Computed values

formula & space group & functional & result \\
\hline
CaBe2Ge2-type YIr$_2$Si$_2$ & - & r²SCAN & net moment 0.00 μB per atom \\
SrGa2S4 & Cccm & r2SCAN+rVV10 & net moment 0.00 μB per atom \\
rhombohedral H6 Ir1 La1 & #166 & r²SCAN & energy of formation -0.61 eV per atom \\
tetragonal Al4 Ni3 Pt1 & #123 & r²SCAN & density 8.01 g/cm³; energy above competing phases 37 meV/atom; cohesive energy 5.00 eV/atom; states at Fermi level 0.39 per eV per atom \\